Computed values

When ZrCu$_2$Sn intermetallic [#194] is calculated with r²SCAN+SOC (remark: doubtful: it includes the strain energy of another functional's geometry), the formation energy is -0.31 eV/atom. We ran optB86b-vdW on Cr2WPt [Ama2] (remark: doubtful: it includes the strain energy of another functional's geometry) and found that its formation energy is 0.01 eV/atom. When a nitrogen atom occupying a boron lattice site (N$_{\mathrm{B}}$) (7-fold site) in nickel boride (NiB$_4$) [#166] (1 out of 52) is calculated with hybrid DFT (HSE06), the density of states within about 0.4 eV of the Fermi level is 0.101 states/eV per atom. When MgZn4Se4Te [Imm2] is calculated with DFT (LDA), the hole mass (harmonic mean over directions) is 0.268 m_e. When the (1 0 0) surface of InB$_4$Sb$_5$ [#44] (5.6-Å-thick slab) is calculated with DFT (r2SCAN), the surface energy is 0.51 J/m2. We ran optB88-vdW on a silicon atom occupying a germanium lattice site (Si$_{\mathrm{Ge}}$) in strontium gold copper germanide (SrAuCuGe$_2$) [#119] (1 out of 10) (remark: doubtful: it includes the strain energy of another functional's geometry) and found that its substitution energy is -0.04 eV. We ran vdW-DF3-opt1 on bismuth on the iridium site in orthorhombic TaIrSi [No. 62] (1 in every 8 substituted) (remark: doubtful: it includes the strain energy of another functional's geometry) and found that its substitution energy is 6.66 eV. We ran optPBE-vdW on the (100) surface of RhCo2 [P4/nmm] (10.3 Å film) and found that its work function is 4.69 eV. When P substituting for O (site 4 of 4) in BaH2O7Cl2 [C2/c] (1 in 14) is calculated with DFT (PBEsol), the net spin moment of the cell is 1 μB and the largest spin moment on one atom is 0.382 μB. When the (1 0 0) surface of Rh$_2$AgGa$_2$ intermetallic [#127] (3.5-Å-thick slab) is calculated with DFT (PBEsol), the calculated band gap is 0.00 eV. When P substituting for O (site 3 of 5) in B-type Sc2O3 [C2/m] (1 in 27) is calculated with MACE-MPA-0 (machine-learned potential), the substitution energy is 7.69 eV. When the (10$\bar{1}$0) surface of Sr$_3$PdSn$_3$Bi$_2$ intermetallic [#189] (7.1-Å-thick slab) is calculated with DFT (PBEsol), the surface energy is 0.44 J/m2. We ran optPBE-vdW on the (010) surface of Nb2Te3 [P21/m] (3.6 Å film) (remark: doubtful: it includes the strain energy of another functional's geometry) and found that its surface energy is 0.66 J/m2. When the (1 0 1) surface of titanium vanadium germanide (Ti$_4$VGe$_3$) [#140] (4.4-Å-thick slab) is calculated with DFT (LDA) (remark: doubtful: it includes the strain energy of another functional's geometry), the surface energy is 2.14 J/m2. We ran BEEF-vdW on Sc$_2$IrAl intermetallic [#123] and found that its lowest optical phonon at the zone centre (negative if imaginary) is 132.2 cm⁻¹. When the (1 1 0) surface of Ge [#136] (9.2-Å-thick slab passivated with hydrogen) is calculated with hybrid DFT (HSE06), the electron affinity is 3.39 eV.